WMoS4 (P-6m2), +2% uniaxial strain along [11-20] by rev-vdW-DF2 => strain-induced change in total energy 4.427 meV atom⁻¹, uniaxial normal stress (compression negative) 4.028 GPa
N4TiZr3 (Pmmm), -0.8% (010) biaxial strain by PET-OMAD-S (machine-learned potential) => strain-induced change in total energy 2.710 meV atom⁻¹, average in-plane stress (σ_xx + σ_yy)/2 (tensile > 0) -4.941 GPa
CoFe (C2/m), +3% uniaxial strain along [010] by EAM (force field) => strain-induced change in total energy 5.543 meV atom⁻¹, uniaxial normal stress (compression negative) 5.377 GPa
CaF4Fe (I4/mcm), +1.2% (001) biaxial strain by MACE-MPA-0 (machine-learned potential) => strain-induced change in total energy 1.433 meV atom⁻¹, average in-plane stress (σ_xx + σ_yy)/2 (tensile > 0) 1.397 GPa
Te2W, 2D form, uniaxial strain of +1.6% in the sheet plane, transverse to the shortest primitive vector, no Poisson relaxation by DFT-PBE => strain-induced change in total energy 2.569 meV atom⁻¹, uniaxial stress as force per unit width (positive for tension) 1.358 N/m
Au2KRb (Fm-3m), -2.4% (001) biaxial strain by DFT-PBE => strain-induced change in total energy 3.233 meV atom⁻¹, average in-plane stress (σ_xx + σ_yy)/2 (tensile > 0) -0.583 GPa
AlGa3In4N8 (Pm), +1% (001) biaxial strain by GFN1-xTB (tight binding) => strain-induced change in total energy 1.201 meV atom⁻¹, average in-plane stress (σ_xx + σ_yy)/2 (tensile > 0) 1.267 GPa
FeCoPdNi (Pmmm), -1.5% uniaxial strain along [010] by SevenNet-l3i5 (machine-learned potential) => strain-induced change in total energy 0.973 meV atom⁻¹, uniaxial normal stress (compression negative) -1.684 GPa